First-principles data

Task: estimate the r²SCAN-D4//ωB97X-D3(BJ) result for the gas-phase dissociation GeMe3(SiH3) → GeMe2(SiH3) + CH3 (remark: not checked against measurements).
Answer: D_0 3.02 eV

Q: What does ωB97M-V//ωB97X-D3(BJ) give for the gas-phase dissociation GaCl2(dmp) → GaCl(dmp) + Cl (dmp: 3-dimethylaminopropyl) (remark: not checked against measurements)?
A: The D_0 is 4.69 eV.

Task: estimate the r²SCAN-D4//ωB97X-D3(BJ) result for the gas-phase dissociation SnH3(NHtBu) → SnH3 + NHtBu (remark: not checked against measurements).
Answer: D_0 2.62 eV

Task: estimate the CCSD(T)//ωB97X-D3(BJ) result for the gas-phase dissociation Pb(OH)4 → Pb(OH)3 + OH (remark: not checked against measurements).
Answer: D_0 2.62 eV

Q: What does PBE0-D3(BJ)//ωB97X-D3(BJ) give for the gas-phase dissociation ZnMe → Zn + CH3 (remark: not checked against measurements)?
A: The D_0 is 0.70 eV.

Task: estimate the ωB97M-V//ωB97X-D3(BJ) result for the gas-phase dissociation MoO2 → MoO + O (remark: not checked against measurements).
Answer: D_0 6.25 eV

Q: What does ωB97M-V//ωB97X-D3(BJ) give for the gas-phase dissociation TaO2H → TaO2 + H (remark: not checked against measurements)?
A: The D_0 is 3.09 eV.

Task: estimate the B2GP-PLYP-D3(BJ)//ωB97X-D3(BJ) result for the gas-phase dissociation 1-C4H8 → C2H5 + C2H3 (parent molecule: 1-butene) (remark: not checked against measurements).
Answer: D_0 4.17 eV

Q: What does CCSD(T)//ωB97X-D3(BJ) give for the splitting of a free TiCl2I molecule into neutral TiCl2 and I fragments (remark: not checked against measurements)?
A: The D_0 is 3.05 eV.

Task: estimate the ωB97M-V//ωB97X-D3(BJ) result for the splitting of a free WOCl4 molecule into neutral WCl4 and O fragments (remark: not checked against measurements; unsure, as CCSD(T) disagrees).
Answer: D_0 5.82 eV

Task: estimate the B2GP-PLYP-D3(BJ)//ωB97X-D3(BJ) result for the splitting of a free IrCl2Br2 molecule into neutral IrClBr2 and Cl fragments (remark: not checked against measurements; a ground state's spin is unsure).
Answer: D_0 2.35 eV

Task: estimate the B2GP-PLYP-D3(BJ)//ωB97X-D3(BJ) result for the gas-phase dissociation AlCl2(NEt2) → AlCl(NEt2) + Cl (remark: not checked against measurements).
Answer: D_0 5.06 eV